Simulation summary

1. Ir4Sb3AsTe4 [P1]: r²SCAN (remark: doubtful: two programs disagree under PBEsol) ΔHf -0.5 eV/atom
2. MgPd2As [Pnma]: GGA-PBEsol ΔHf -0.6 eV/atom
3. In3Al2AsSb4 [I-4m2, #119]: SCAN+rVV10 (remark: doubtful: it includes the strain energy of another functional's geometry) ΔHf -0.2 eV/atom
4. LuYO4 [Cm]: r²SCAN ΔHf -3.2 eV/atom
5. Ag4Cu [P4/nmm, #129]: AM05 (remark: doubtful: it includes the strain energy of another functional's geometry) ΔHf 0.1 eV/atom
6. CsRb2Mg12As9 [Cmmm, #65]: HSE ΔHf -0.8 eV/atom
7. Zr4PdPt3In8 [I4/mmm, #139]: r2SCAN+SOC (remark: doubtful: it includes the strain energy of another functional's geometry) ΔHf -0.5 eV/atom
8. YSeO3F [P21/c]: r2SCAN+rVV10 ΔHf -2.6 eV/atom
9. Ag2Ga2SeTe3 [C2]: MS0 ΔHf -0.3 eV/atom
10. BeZnSiGeAs4 [C2]: PET-MAD-S 1.6 (machine-learned potential) ΔHf -0.3 eV/atom
11. TaNb5Co7 [R3m, #160]: BLYP (remark: doubtful: it includes the strain energy of another functional's geometry) ΔHf -0.1 eV/atom
12. Ni4Cu2Ag [Amm2, #38]: MACE-MPA-0 (machine-learned potential) ΔHf 0.1 eV/atom
13. PdNb2Te5Se [Cm, #8]: rev-vdW-DF2 (remark: doubtful: it includes the strain energy of another functional's geometry) ΔHf -0.4 eV/atom
14. SrCa3Cu4 [P3m1, #156]: HSE (remark: doubtful: it includes the strain energy of another functional's geometry) ΔHf -0.1 eV/atom
15. MgS2 [Pa-3, #205]: HSE ΔHf -1.0 eV/atom
16. Sc3TiIr4 [P4/mmm]: HSE (remark: doubtful: it includes the strain energy of another functional's geometry) ΔHf -1.2 eV/atom